| Formula | System | Theory | net Bader charge on Hf in the ground state [e] | Change in Hf Bader charge relative to the perfect crystal [e] |
|---|---|---|---|---|
| monoclinic HfO2 | nearest-neighbor V_O–Si_Hf pair, charge +2, on the O site with 3 Hf at 2.04 to 2.14 Å and the O site with 4 Hf at 2.14 to 2.25 Å, atom: Hf with 6 O at 2.02 to 2.21 Å, 2.2 Å from the defect | r2SCAN | 2.61 | -0.04 |